reaction N2H4* → 2 NH2* on Ru(0001) precovered with 1.9 chd per nm², 1.59 nm² cell, chd: 1,3-cyclohexadiene / r2SCAN+rVV10//rev-vdW-DF2 (remark: the same calculation in rev-vdW-DF2 missed its lab check on clean surfaces' barriers; the clean surface's cell may differ in width) / energy of the transition state less that on the clean surface, both relative to the gas 0.61 eV
the reaction TiBr4* → TiBr3* + Br* on Al-terminated γ-TiAl(110) precovered with 8.8 CH3 per nm², 1.37 nm² cell / rev-vdW-DF2 (remark: this method missed its lab check on clean surfaces' barriers; the surface itself rearranges; counts from the reactant's rearranged layer; the top may be too high, as its layer is in a higher form than the reactant's; the search may have missed a lower arrangement of the layer; may include a further rebuilding of the surface; the layer is metastable; only an estimate, as no saddle converged; it binds differently on the clean surface) / energy of the transition state less that on the clean surface, both relative to the gas 2.35 eV
the reaction HI* → H* + I* on Mo(110) precovered with 4.5 N(CH3)2 per nm², 1.12 nm² cell / RPBE//rev-vdW-DF2 (remark: the layer rearranges into a higher form than its reference, and a lower one may exist; the clean surface was searched harder than the layer; the saddle is mainly another motion than the bond's breaking; the clean surface's value is doubtful) / energy of the transition state less that on the clean surface, both relative to the gas 1.14 eV
reaction AlH3(N(CH3)3)* → AlH2(N(CH3)3)* + H* on Al-terminated θ-CuAl2(001) precovered with 1.1 iPr-amd per nm², 1.83 nm² cell, iPr-amd: N,N'-diisopropylacetamidinate / rev-vdW-DF2 (remark: this method missed its lab check on clean surfaces' barriers; the saddle is mainly another motion than the bond's breaking; the clean surface's cell may differ in width) / energy of the transition state less that on the clean surface, both relative to the gas 0.27 eV
reaction Ti(N(CH3)2)3(Cp)* → Ti(CH3NCH2)(N(CH3)2)2(Cp)* + H* on Si-terminated C54-TiSi2(111) precovered with 3.3 N(CH3)2 per nm², supercell area of 1.82 nm² / RPBE//rev-vdW-DF2 (remark: the surface itself rearranges; it binds differently on the clean surface) / energy of the transition state less that on the clean surface, both relative to the gas 0.37 eV
the reaction Si3H8* → SiH3SiH2SiH2* + H* on Si-terminated Mo3Si(110) precovered with 7.4 Br per nm², 1.35 nm² cell / RPBE//rev-vdW-DF2 (remark: the layer rearranges into a higher form than its reference, and a lower one may exist; only an estimate, as no saddle converged; it binds differently on the clean surface) / energy of the transition state less that on the clean surface, both relative to the gas 3.09 eV
surface reaction CH3OH* → CH2OH* + H* over Ir(111) in the presence of 1.9 adsorbed acac groups per nm², 1.61 nm² cell, acac: acetylacetonate / optB88-vdW//rev-vdW-DF2 (remark: the same calculation in rev-vdW-DF2 missed its lab check on clean surfaces' barriers; the clean surface's cell may differ in width) / energy of the transition state less that on the clean surface, both relative to the gas -0.19 eV
elementary step AlI3* → AlI2* + I* on the Al termination of Al3Ti(110) at 10.0 nm⁻² Cl precoverage, supercell area of 1.4 nm² / r2SCAN+rVV10//rev-vdW-DF2 (remark: the same calculation in rev-vdW-DF2 missed its lab check on clean surfaces' barriers; the layer has a lower arrangement that the search missed; the surface itself rearranges; may include the slab's own magnetism; may include a further rebuilding of the surface; it binds differently on the clean surface) / energy of the transition state less that on the clean surface, both relative to the gas 2.93 eV
reaction CoCl2* → CoCl* + Cl* on Si-terminated CoSi2(111) precovered with 9.0 Cl per nm², supercell area of 1.12 nm² / rev-vdW-DF2 (remark: this method missed its lab check on clean surfaces' barriers; the saddle has no imaginary mode on a rigid slab; the surface itself rearranges; the layer rearranges into a higher form than its reference, and a lower one may exist; may include a further rebuilding of the surface; the saddle is mainly another motion than the bond's breaking) / energy of the transition state less that on the clean surface, both relative to the gas 2.92 eV
reaction Pt(CH3)3(Cp)* → Pt(cyclo[CCHCHCHCH])(CH3)3* + H* on Si-terminated PtSi(011) (axes b < a < c) precovered with 17.7 Pt per nm², supercell area of 1.58 nm² / r2SCAN+rVV10//rev-vdW-DF2 (remark: the same calculation in rev-vdW-DF2 missed its lab check on clean surfaces' barriers; the surface itself rearranges; the clean surface was searched harder than the layer; it binds differently on the clean surface) / energy of the transition state less that on the clean surface, both relative to the gas -0.75 eV
SiH4* → SiH3* + H* on Ru/Si-terminated CsCl-type RuSi(110) with 13.4 O/nm² preadsorbed, supercell area of 0.97 nm² / RPBE//rev-vdW-DF2 (remark: the layer has a lower arrangement that the search missed; the surface itself rearranges; counts from the reactant's rearranged layer; the top may be too high, as its layer is in a higher form than the reactant's; may include a further rebuilding of the surface; DFT didn't follow the whole path; an earlier saddle may be higher; it binds differently on the clean surface) / energy of the transition state less that on the clean surface, both relative to the gas 1.65 eV
reaction AlCl* → Al* + Cl* on Al/Rh-terminated RhAl(110) precovered with 5.9 Cl per nm², supercell area of 1.01 nm² / optB88-vdW//rev-vdW-DF2 (remark: the same calculation in rev-vdW-DF2 missed its lab check on clean surfaces' barriers; only an estimate, as no saddle converged) / energy of the transition state less that on the clean surface, both relative to the gas 0.98 eV
reaction Ni(acac)2* → Ni(CH3C(O)CHC(CH2)O)(acac)* + H* on Ni/Si-terminated NiSi(111) precovered with 3.9 I per nm², 1.54 nm² cell, acac: acetylacetonate / optB88-vdW//rev-vdW-DF2 (remark: the same calculation in rev-vdW-DF2 missed its lab check on clean surfaces' barriers; it binds differently on the clean surface) / energy of the transition state less that on the clean surface, both relative to the gas 1.35 eV
splitting of surface-bound SiCl4 into adsorbed SiCl3 and one chlorine adatom on the silicon-terminated (112) face of tetragonal WSi2 precovered with 2.4 oxygen atoms per square nanometer, supercell area of 1.24 nm² / optB88-vdW//rev-vdW-DF2 (remark: the same calculation in rev-vdW-DF2 missed its lab check on clean surfaces' barriers; the layer has a lower arrangement that the search missed; counts from the reactant's rearranged layer; the top may be too high, as its layer is in a higher form than the reactant's; the clean surface's value is doubtful; it binds differently on the clean surface) / energy of the transition state less that on the clean surface, both relative to the gas 0.50 eV
the reaction AlH3(N(CH3)3)* → AlH2(N(CH3)3)* + H* on Rh(111) precovered with 1.9 acac per nm², 1.57 nm² cell, acac: acetylacetonate / rev-vdW-DF2 (remark: this method missed its lab check on clean surfaces' barriers; the clean surface's cell may differ in width; the top lies below the separated reactants or products) / energy of the transition state less that on the clean surface, both relative to the gas 0.28 eV
elementary step TaBr5* → TaBr4* + Br* on the Si termination of TaSi2(10-12) at 6.5 nm⁻² I precoverage, supercell area of 1.53 nm² / rev-vdW-DF2 (remark: this method missed its lab check on clean surfaces' barriers; the surface itself rearranges; the layer rearranges into a higher form than its reference, and a lower one may exist; the search may have missed a lower arrangement of the layer; the clean surface was searched harder than the layer; only an estimate, as no saddle converged; it binds differently on the clean surface) / energy of the transition state less that on the clean surface, both relative to the gas 2.95 eV